Simulation summary

| formula | space group | system | method | remark | result |
|---|---|---|---|---|---|
| amorphous HfO2 with 6.7 OH per nm² | - | HfCl4 adsorbed on a full inhibitor layer of pyrrole (bound by pyrrole + OH* → C4H4N* + H2O; 3.3 per nm²), less one molecule per cell,, 1.19 nm² cell, gas at 10 Pa | transition-state theory on r2SCAN+rVV10 | not checked against measurements; one patch of a glass that a learned potential made; with estimated vibrations | log10 of the equilibrium fractional coverage by the intact molecule, ignoring reactions (250 °C) 0.0 |
| wurtzite zinc oxide | - | nickel interstitial defect | HSE06 | a lower state may be missing; less sure for a partly filled d or f shell; the host's gap may be too narrow; this method missed its lab check | transition level above valence band (+2/+1) 2.30 eV; transition level below conduction band (+2/+1) 0.24 eV |
| Ti(NH2)F/TiN(100) with mixed N/Ti termination | - | - | rev-vdW-DF2 | - | shortest bond from adsorbate Ti to surface N 1.86 Å; shortest bond from adsorbate Ti to surface Ti 2.90 Å; shortest bond from adsorbate F to surface Ti 2.23 Å; shortest bond from adsorbate N to surface Ti 2.26 Å; Ti-F bond length within the adsorbate 1.91 Å; Ti-N bond length within the adsorbate 2.03 Å |
| gaseous Pt(PF3)2⁻ | - | doublet, anion of: bis(trifluorophosphine)platinum | ωB97X-D3(BJ) | - | Pt-P distance (center to ligand) 2.146 Å; P-Pt-P angle 146 degrees |
| (001) SrTiO3/LaAlO3 perovskite SL | - | 2 and 2 cation planes in turn, stress-free, space group P4bm, pseudocubic axes a ≤ b, single domain at 0 K and fixed strain | GGA-PBEsol | the same calculation in r2SCAN+rVV10 missed its lab check; its symmetry isn't settled; omits the quantum motion that keeps real SrTiO3 non-polar | lower bound on the mean static permittivity 58; static permittivity normal to the layers 32.6; lower bound on the static permittivity along a 70; lower bound on the static permittivity along b 70; static permittivity along c 32.6 |
| gaseous RhCp(OH2)⁺ | - | doublet, cation of: aqua(cyclopentadienyl)rhodium | ωB97X-D3(BJ) | - | shortest Rh-C distance (center to ligand) 2.134 Å; longest Rh-C distance (center to ligand) 2.227 Å; Rh-O distance 2.158 Å; Cp-Rh-O angle 143 degrees |
| crystalline InGaZnO4 (R3m) at a substitutional Si doping level of 1.4×10²¹/cm³ (Zn-site fraction 11.1%) | - | gallium and zinc occupying different crystal layers, neutral dopant superlattice, r2SCAN cell parameters of the undoped host, SOC excluded | r²SCAN | the same calculation in HSE06 missed its lab check | rise of the absorption edge (undoped host with as many electrons in rigid bands) 1.882 eV; optical effective mass (undoped host with as many electrons in rigid bands) 0.639 m_e; unscreened plasma energy (undoped host with as many electrons in rigid bands) 2.42 eV |
| ferroelectric lithium niobate | R3c, rhombohedral | hydrogen interstitial defect, under the most favourable growth conditions for the dopant, Δμ_H = -0.71 eV relative to the elemental phase | r2SCAN with HSE06 band edges + a polaron self-interaction correction | a lower state may be missing; not checked against measurements | formation energy with Fermi level at valence band top (charge 0) 1.69 eV |
| SiO2(101) surface (α-cristobalite) bearing 4.9 OH/nm² as single silanols | - | reaction O-Zr(NMe2)3* + H → O-Zr(NMe2)2* + HNMe2 (ligand's removal by a hydrogen atom; following O-H* + Zr(NMe2)4 → O-Zr(NMe2)3* + HNMe2; the grafted Zr is bonded to one O and one OH of the surface), in-plane supercell area 1.63 nm² | r2SCAN+rVV10 | not checked against measurements; a lower path may exist | transition-state energy (relative to the separated reactants) -0.46 eV |
| first transition state in the aqueous cleavage of the Si-N bond of Si(OH)2-NH in the ring Si(OH)2NH(SiH2NH)3 (a cluster model of silicon nitride) by HF2⁻ | - | 3 further explicit waters, etchant at 1 mol/L, associative path; at this point: Si-F forms | B3LYP-D4/C-PCM | - | Si-N distance (bond to the leaving group) 1.716 Å; magnitude of the imaginary frequency 53 cm-1; Si-F distance (forming bond) 2.303 Å; angle between the forming bond and the bond to the leaving group 77 degrees |
| hydroxyl-terminated α-Al2O3(0001) at a bridging OH coverage of 15.3 nm⁻² | - | surface O atom (bonded to H and 2 Al, and to Ga of the adsorbate; donating an H bond to O; 0.2 Å above the adsorbate-free surface's top heavy atom) beside the adsorbed product of the step O-H* + GaEt3 → O-GaEt2* + C2H6, surface concentration Γ = 0.73 nm⁻² | PBEsol ΔSCF on r2SCAN+rVV10 geometries | its lab check passed, but had no case like this; the product may have lower forms | core-level O 1s binding energy (from the vacuum level of the adsorbate-free surface, calibrated to one measured line) 536.11 eV; core-level O 1s binding-energy shift (relative to the substrate's own line) 1.77 eV |
| non-crystalline In–Ga–Zn oxide with [In]:[Ga]:[Zn] = 1:1:4 | - | O atom (bonded to 3 Zn; 3.73 Å from the defect) at an O vacancy holding one H (charge -1; as H on metal; the missing O was bonded to 4 Zn; nearest metals Zn at 1.1 Å, Zn at 1.6 Å, Zn at 2.2 Å, Zn at 3.2 Å and Zn at 3.3 Å) | r²SCAN | not checked against measurements; a learned potential made the glass; metals trap two of the electrons, and in HSE06 such forms are almost never as stable as charge +1; includes a lasting rearrangement of the glass; without the cell's charged background, about 0.2 eV higher per unit of positive charge; with the core hole its sign may differ | initial-state O 1s binding-energy shift (relative to its element's mean in the defect-free film) -0.25 eV; initial-state O 1s binding-energy shift (relative to the same atom without the defect) 0.02 eV |
| an extra Al atom in phosphosilicate glass with one P to eight Si | - | charge +1, Fermi level at mid-gap, mean over cells' lowest sites | PBEsol on r2SCAN geometries | not checked against measurements; the glass is a bond-switching model | solution energy (against bulk Al) -1.43 eV; solution energy (against a free Al atom) -5.23 eV |
| B2H6 adsorbed on 4H-SiC(0001), with one H on each top Si atom | - | coverage 1.02 per nm², intact | RPBE-D3//r2SCAN+rVV10 | not checked against measurements | adsorption energy (negative if bound) -0.19 eV |
| removal of SiH3O from gaseous SiCl3(OSiH3) to leave SiCl3 | - | - | B2GP-PLYP-D3(BJ)//ωB97X-D3(BJ) | not checked against measurements | bond dissociation energy at 0 K 5.82 eV |
| amorphous Ga-Zn oxide (Ga:Zn = 1:1) | - | Zn atom (neighbours O at 1.88, 1.97 and 2.03 Å; nearest metal Ga at 2.74 Å; 1.54 Å from the defect) at an O vacancy (charge +1; the missing O was bonded to 2 Ga and 1 Zn; nearest metals Zn at 1.5 Å, Ga at 1.8 Å, Ga at 3.0 Å, Ga at 3.1 Å and Ga at 3.3 Å) | HSE06 on r2SCAN geometries | a learned potential made the glass; this form is never the stable one in HSE06 | net s spin on the atom (in its PAW sphere) 0.039 electrons; net p spin on the atom (in its PAW sphere) 0.040 electrons; net d spin on the atom (in its PAW sphere) 0.011 electrons |
| an isolated pair of neutral C and Pb atoms | - | lowest electronic state found, positive if the Pb end is positive | scalar-relativistic r2SCAN | - | dipole moment (1.1 Å apart) 1.46 D; dipole moment (1.2 Å apart) 1.90 D; dipole moment (1.3 Å apart) 2.20 D; dipole moment (1.4 Å apart) 2.43 D; dipole moment (1.5 Å apart) 2.61 D; dipole moment (1.6 Å apart) 2.78 D |
| gaseous SF6 | - | name: sulfur hexafluoride | B2GP-PLYP-D3(BJ)//ωB97X-D3(BJ) | not checked against measurements | vertical ionization energy 15.30 eV; adiabatic ionization energy (the cation is in loosely held pieces) 13.86 eV; anion vertical detachment energy 3.63 eV |
| AlH adsorbed on Al-terminated γ-TiAl(110) | - | - | rev-vdW-DF2 | this method missed its lab check | formation energy (against Al(s) and H2(g)) -0.49 eV |
| amorphous Si3N4 with 4.3 NH2 and 4.3 NH per nm² | - | reaction [C4H10O3Si]H* + HfCl4 → [C4H10O3Si]HfCl3* + HCl at a full inhibitor layer of butyltrihydroxysilane (bound by Si(nBu)(OH)3 + NH2* → SiC4H11O3* + NH3; 3.4 per nm²), less one molecule per cell,, 1.16 nm² cell, gas at 10 Pa | transition-state theory on HSE06-D3(BJ)//r2SCAN+rVV10 | not checked against measurements; its edge-sharing tetrahedra may be unusually reactive; no saddle was found; one patch of a glass that a learned potential made; the products lie above the transition state; the reference layer relaxed to a lower form; the slab has a lower form; with estimated vibrations | log10 of the net rate per site in s⁻¹, ignoring competing reactions (150 °C) 1.7; log10 of the net rate per site in s⁻¹, ignoring competing reactions (250 °C) 3.9; log10 of the net rate per site in s⁻¹, ignoring competing reactions (350 °C) 4.1 |
| the gas-phase reaction [Ti(OH)4]2 → 2 Ti(OH)4 | - | - | a collision-limit estimate on ωB97M-V//PBE0-D3(BJ) | not checked against measurements | log10 of an upper bound on the high-pressure rate constant in s⁻¹ (200 °C) 10.3; log10 of an upper bound on the high-pressure rate constant in s⁻¹ (300 °C) 12.0; log10 of an upper bound on the high-pressure rate constant in s⁻¹ (400 °C) 13.1 |
| amorphous In-Ga-Zn oxide (In:Ga:Zn = 1:2:1) | - | In atom (bonded to 5 O; 3.02 Å from the defect) at interstitial H (charge -1; as H on metal; nearest metals Ga at 1.7 Å, In at 2.1 Å, In at 2.4 Å, Zn at 2.8 Å and In at 3.0 Å) | r²SCAN | such values missed their lab check, which had only other elements; a learned potential made the glass; usually not the lowest form at this charge; includes a lasting rearrangement of the glass | quadrupole coupling C_Q of ¹¹⁵In 279 MHz; field-gradient asymmetry η 0.49 |
| amorphous In-Ga-Zn oxide (In:Ga:Zn = 3:1:2) | - | O atom (bonded to 1 Ga and 2 Zn; 3.00 Å from the defect) at an O vacancy holding one H (charge -1; as H on metal; the missing O was bonded to 2 In and 2 Zn; nearest metals In at 1.3 Å, In at 1.7 Å, In at 2.8 Å, Zn at 3.8 Å and Ga at 3.8 Å) | r²SCAN | not checked against measurements; a learned potential made the glass; metals trap two of the electrons, and in HSE06 such forms are almost never as stable as charge +1; without the cell's charged background, about 0.2 eV higher per unit of positive charge; with the core hole its sign may differ | initial-state O 1s binding-energy shift (relative to its element's mean in the defect-free film) -0.06 eV; initial-state O 1s binding-energy shift (relative to the same atom without the defect) -0.40 eV |
| cadmium interstitial in hydrogenated silicon nitride glass (SiN:H), 20 at.% hydrogen | - | charge q = +1, EF − E_VBM = Eg/2, mean of the per-cell minimum-energy sites | HSE06 on r2SCAN geometries | not checked against measurements; the glass is a bond-switching model; the guest binds to a flaw of the glass in some cells | solution energy (against a free Cd atom) 1.25 eV |